Simulation summary

Compound & System & Theory & Remark & Principal ¹⁴N hyperfine value (smallest in size) [MHz] & Principal ¹⁴N hyperfine value (middle in size) [MHz] & Principal ¹⁴N hyperfine value (largest in size) [MHz] & Core-polarization part of the isotropic ¹⁴N hyperfine coupling [MHz] \\
\hline
aluminum nitride & B–N defect pair (B_Al–N_i), charge +1, spin 1, about Cs symmetry, nucleus: N with 1 N at 1.27 Å and 2 Al at 1.89 Å, part of the defect, 1.27 Å from the atom with the most spin & HSE06 & the ground state is unsure & 6.88 & -11.9 & 32.8 & -20.4 \\